Crystal & Space group & Case & Theory & Remark & Substitution energy [eV] \\
\hline
zinc orthovanadate & Cmce, no. 64 & Ag-on-Zn substitution (site 2 of 2), 1 in 6 & r2SCAN+D3(BJ)-ATM & - & 3.79 \\
rock-salt lead selenide & Fm-3m, no. 225 & N-on-Se substitution, 1 in 16 & SevenNet-l3i5 (machine-learned potential) & - & 3.21 \\
TaNb$_2$WCo$_8$ & P3m1, no. 156 & vanadium-on-Nb substitution (next to 12 Co, 1 Nb and 3 W), 1 in 6 & BEEF-vdW & doubtful: it includes the strain energy of another functional's geometry & 0.38 \\
SrBiO2Br & P21/m & Sb substituting for Bi, 1 in 6 & HSE06 & - & -0.34 \\
Pd$_2$NiSn$_4$ & R-3m, no. 166 & Ga-on-Sn substitution (7-fold site), 1 in 16 & rev-vdW-DF2 & doubtful: it includes the strain energy of another functional's geometry & -0.34 \\
AlB2-type HfB2 & P6/mmm & Cd substituting for Hf, 1 in 8 & OFR2 & doubtful: it includes the strain energy of another functional's geometry & 5.89 \\
Mg2TiO4 & P4122 & Te substituting for Ti, 1 in 4 & HSE06 & doubtful: two programs disagree under PBEsol & 8.31 \\
SrLaGa$_2$ & P-1, no. 2 & Cd-on-Ga substitution (8-fold site), 1 in 16 & r²SCAN & - & 0.75 \\
HfZr2Se2Te4 & P1 & I substituting for Te (site 1 of 4), 1 in 16 & LDA & doubtful: it includes the strain energy of another functional's geometry & -0.75 \\
CdZn2Se3 & I-4m2 & Al substituting for Cd, 1 in 5 & HSE06 & doubtful: it includes the strain energy of another functional's geometry & 0.96 \\
TaRu$_5$Al$_4$ & P4/mmm, no. 123 & Ir-on-Ru substitution (next to 4 Al, 6 Ru and 4 Ta), 1 in 20 & PBEsol & - & -0.35 \\
body-centered cubic vanadium & - & substitutional Co, 1 in 32 & r2SCAN+rVV10 & - & -0.55 \\
ordered SnS$_{1.5}$Te$_{0.5}$ & P3m1, no. 156 & Bi-on-Te substitution, 1 in 4 & rev-vdW-DF2 & - & -0.25 \\
Cu4Sn3Bi & Pmm2 & Pb substituting for Bi, 1 in 4 & r²SCAN & - & -0.06 \\
Sc$_4$FeCo$_3$ & I4/mmm, no. 139 & Ga-on-Co substitution (site 1 of 2), 1 in 12 & PBEsol & - & -0.34 \\
Nb5Si3 & Fmmm & Au substituting for Nb (11-fold site), 1 in 20 & TM & doubtful: it includes the strain energy of another functional's geometry & 2.37 \\